First-principles data

At the LDA level, ZnNaRbS2 (C2/c) (applied [010]–[100] shear of +1.8%) shows a calculated smallest valence-to-conduction band gap at the same k-point of 2.235 eV.
At the PBEsol level, chalcopyrite SnCdSb2 shows an enthalpy of formation of 0.0 eV/atom.
At the r2SCAN level, TiNbTaSi6 (P2) shows a DOS near E_F (about ±0.2 eV) of 0.235 states/eV per atom.
According to PBEsol, titanium(III) sulfide (Ti2S3) (C2/m) has a DOS near E_F (about ±0.2 eV) of 0.561 states/eV per atom.
At the MACE-MPA-0 (machine-learned potential) level, TiV2SiC4 (P3m1) ([0001] axis strained by +2.25%, remaining dimensions unchanged) shows a total energy per atom referenced to zero strain of 4.390 meV per atom and a uniaxial stress (+ tensile, − compressive) of 5.358 GPa.
According to HSE12, Rb2LiAgThO4 (Cm) has an elastic-constant Debye temperature T_D of 230.6 K.
At the PBEsol level, Ba2TlRbBr6 (R3) (at the lattice parameters of KTlBa2Br6) (remark: without LO-TO splitting) shows a highest-frequency Γ mode without LO–TO splitting of 135 cm^-1.
According to r2SCAN, HfZr2SiC4 (P3m1) (remark: without LO-TO splitting) has a highest-frequency Γ mode without LO–TO splitting of 767 cm^-1.
At the PET-OMat-S (machine-learned potential) level, ordered Hf0.5Zr0.5Mn2 (F-43m) (+0.5% [110] uniaxial strain) shows a total energy per atom referenced to zero strain of 0.086 meV per atom and a uniaxial stress (+ tensile, − compressive) of 0.413 GPa.
At the PBEsol+DMFT level, Al3Rh (C2/c) shows a largest lasting magnetic moment of any d shell in the paramagnetic regime of 0.045 μB, a largest instantaneous d-electron local moment of 1.127 μB and a mass enhancement m*/m of 1.027.
According to PET-OMat-S (machine-learned potential), PtRu2Nb (P4/mmm) (applied [100]–[001] shear of +2.25%) (remark: without LO-TO splitting) has a highest-frequency Γ mode without LO–TO splitting of 203 cm^-1.
According to r2SCAN, SnHf3CGe3 (P3m1) (on the lattice of SnPb3CGe3) has a lowest optical-branch frequency at the BZ center (negative for an imaginary mode) of 20.08 cm^-1.
At the r2SCAN level, cesium cyanide (CsCN) (Pmmn) (remark: doubtful) shows a hole effective mass m_h* harmonically averaged over directions of 2.378 m_0.
According to PBEsol, ordered Mg0.25Zn0.75S0.5Te0.5 (R3m) has an effective mass of electrons of 0.13 m_0.
At the PET-OMAD-S+D3(BJ) (machine-learned potential) level, GePTe3 (R-3) (-3% (0001) biaxial strain) shows a volume of 25 Å³/atom.
At the rMS-RPBEl level, CuLa2LiO2Se2 (P-4m2) shows a volume of 19 Å³/atom.